formula, symmetry, system, theory, remark, result, expt.
cubic Au3TaSe4, P-43m, "neutral Au vacancy (VAu), 32-atom host supercell", r²SCAN, -, mean outward shift of the defect site's first shell of neighbours -0.198 Å; largest shift of a host atom 0.198 Å, -
cubic NbNi5, F-43m, "vanadium-for-Nb substitution, sublattice concentration 1/4", r²SCAN, -, lattice constant a 6.504 Å; mean distance from the doped site to its 16 nearest neighbours 2.707 Å; change in volume per atom -1.154 %, -
cubic Se, Pm-3m, "(111)-oriented surface, 16.1 Å thick film", GGA-PBEsol, -, surface energy 0.54 J/m2, Se (P3121): mean surface energy = 0.291 J/m² (sessile drop)
SrRhGe3, I4mm, "neutral Ge-on-Rh antisite, 25-atom cell", DFT-LDA, -, density of states within about 0.4 eV of the Fermi level 0.339 states/eV per atom, -
monoclinic Nb5PdSe8, Pm, two solute atoms far from each other, optPBE-vdW, -, density of states within about 0.4 eV of the Fermi level 0.443 states/eV per atom, -
tetragonal Ba3Nb2S7, I4/mmm, "neutral interstitial S (S_i), 24-atom host supercell", r²SCAN, -, density of states within about 0.4 eV of the Fermi level 0.262 states/eV per atom, -
HfTi2SiO8, Cmm2, "(100) surface, 9.6 Å film", GGA-PBEsol, -, electron affinity 6.07 eV, -
tetragonal Mg2Pt, I4/mcm, "(101)-oriented surface, 6.3 Å thick film", PET-OMAD-S (machine-learned potential), -, surface energy 1.14 J/m2, -
trigonal RbSe, P31m, "Bi-for-Se substitution (BiSe) (site 2 of 2), sublattice concentration 1/18", GGA-PBEsol, -, net spin moment of the cell 0.999 μB; largest spin moment on one atom 0.297 μB, -
cubic Laves phase LaAl2, -, "In-for-Al substitution (InAl), sublattice concentration 1/16", r²SCAN+D3(BJ), -, substitution energy -0.03 eV, -
trigonal Ni2AuCuSn4, P-3m1, "(10-10)-oriented surface, 3.5 Å thick film", AM05, -, density of states within about 0.2 eV of the Fermi level 0.638 states/eV per atom, -
rhombohedral FeNiTi2O6, R3, -, r²SCAN, -, formation energy -2.54 eV/atom, -
Sb2CrS6, C2/m, "sheet, 1 layer", HSE, -, calculated band gap 0.00 eV, -
PbN3Br, Pnma, "(010) surface, 4.2 Å film", WC, -, ionization potential 6.37 eV, -
triclinic PVS4, P-1, "neutral vanadium vacancy (Vac_V), 36-atom host supercell", r²SCAN+D3(BJ), -, density of states within about 0.4 eV of the Fermi level 0.292 states/eV per atom, -
cubic Pt7Cu, Fm-3m, "Ge-for-Cu substitution (GeCu), sublattice concentration 1/4", MACE-MPA-0 (machine-learned potential), -, substitution energy -0.50 eV, -
tetragonal Hf4TiZn5, P4/mmm, -, PET-OMAD-S (machine-learned potential), -, lowest optical phonon at the zone centre (negative if imaginary) 52.33 cm⁻¹, -
orthorhombic ScIn3Ti2Zn2N2, Fmmm, -, r²SCAN, -, density 6.273 g/cm³; mean distance to the nearest neighbour 2.321 Å; lattice constant a 7.954 Å; lattice constant b 8.926 Å; lattice constant c 9.605 Å; mean distance from Sc to its 2 nearest neighbours 2.153 Å, -
rhombohedral MnGa, R-3m, "Ti-for-Mn substitution (TiMn) (site 1 of 3), sublattice concentration 1/13", GGA-PBEsol, -, density of states within about 0.4 eV of the Fermi level 0.842 states/eV per atom; spin polarisation near the Fermi level 16.08 %; net spin moment of the cell 19.24 μB; largest spin moment on one atom 1.914 μB, -
stannite Cu2CdSnSe4, I-42m, "C substituting for Se, 1 in 16", r²SCAN, -, substitution energy 4.23 eV, -
rhombohedral RbLaTl2Br6, R3, -, r²SCAN, -, lattice constant a 8.317 Å; lattice constant c 21.05 Å, -
tetragonal Sr2CaLaIr, P4/mmm, -, HISS, -, density of states within about 0.4 eV of the Fermi level 0.607 states/eV per atom, -
8H-SiC, P63mc, -, TPSS, -, calculated widest gap near the Fermi level 1.893 eV; calculated gap between filled and empty levels 1.893 eV, "band gap = 2.86 eV (8H, indirect, exciton gap)"
Hg3Zn3S4Se2, Pmm2, "Li substituting for Zn (site 3 of 3), 1 in 6", GGA-PBEsol, -, substitution energy 0.02 eV, -
monoclinic ScAs3S6, P21/m, "Cl-for-S substitution (ClS) (site 2 of 6), sublattice concentration 1/24", BEEF-vdW, doubtful: it includes the strain energy of another functional's geometry, substitution energy 0.08 eV, -
rhombohedral Ba2SrCa, R3m, -, r²SCAN, -, density of states within about 0.2 eV of the Fermi level 1.321 states/eV per atom; mean Fermi velocity 2.394 10⁵ m/s, -
TaMoS4, Pmma, "sheet, 3 layers", rVV10, -, work function 6.12 eV, -
rhombohedral Mn3WO6, R3, "Ag-for-Mn substitution (AgMn) (site 2 of 3), sublattice concentration 1/12", r²SCAN+rVV10, -, net spin moment of the cell 16 μB; largest spin moment on one atom 4.279 μB, -
tetragonal Sc5Ag4In, P4/mmm, "(110)-oriented surface, 4.8 Å thick film", HSE, -, calculated band gap 0.00 eV, -
monoclinic CaAl2O4, P21/m, -, GGA-PBEsol, -, median energy of the optical transitions 11.38 eV, -
Nb5W2Mo5, C2/m, -, HSE, -, density of states within about 0.4 eV of the Fermi level 0.504 states/eV per atom, -
RuCo4Al5, P4/mmm, "(101) surface, 11.2 Å film", r²SCAN+rVV10, -, work function 4.12 eV, -